{"compound": "Sr2In3Bi2", "space_group": "C2/m", "system": "(100) surface, 11.2 Å film", "method": "DFT-LDA", "electron work function [eV]": 3.6}
{"compound": "Cr3C2 (chrome carbide)", "space_group": "Cmcm, no. 63", "system": "(110) face, thickness t = 10.7 Å", "method": "DFT-LDA", "electron work function [eV]": 4.1}
{"compound": "ZnNb4Ti4", "space_group": "I4/mmm, no. 139", "system": "(100) face, thickness t = 4.7 Å", "method": "DFT-LDA", "electron work function [eV]": 3.2}
{"compound": "Au2Ba8P", "space_group": "C2/m, no. 12", "system": "(100) face, thickness t = 13.2 Å", "method": "DFT (PBEsol)", "electron work function [eV]": 2.4}
{"compound": "Sc2AsSb", "space_group": "R-3m, no. 166", "system": "(11-20) face, thickness t = 5.9 Å", "method": "r2SCAN meta-GGA", "electron work function [eV]": 4.3}
{"compound": "V7Si", "space_group": "I4/mmm", "system": "(100) surface, 8.4 Å film", "method": "DFT (PBEsol)", "electron work function [eV]": 4.7}
{"compound": "TaNiGa", "space_group": "P-6m2", "system": "(11-20) surface, 4.1 Å film", "method": "r2SCAN meta-GGA", "electron work function [eV]": 4.5}
{"compound": "Al6GaAg2", "space_group": "C2/m, no. 12", "system": "(100) face, thickness t = 16.9 Å", "method": "r²SCAN+SOC", "electron work function [eV]": 4.1}
{"compound": "Nb2Ti3", "space_group": "I4/mmm, no. 139", "system": "(001) face, thickness t = 14.5 Å", "method": "r²SCAN+D3(BJ)", "electron work function [eV]": 3.4}
{"compound": "CuPt4Co3", "space_group": "P4/mmm, no. 123", "system": "(110) face, thickness t = 5.7 Å", "method": "r2SCAN meta-GGA", "electron work function [eV]": 5.1}
{"compound": "Zn3Mg6Sr2", "space_group": "P-62m, no. 189", "system": "(10-10) face, thickness t = 7.4 Å", "method": "r2SCAN meta-GGA", "electron work function [eV]": 3.3}
{"compound": "Al2Cu3Au2", "space_group": "C2/m, no. 12", "system": "(001) face, thickness t = 12.6 Å", "method": "DFT (PBEsol)", "electron work function [eV]": 4.3}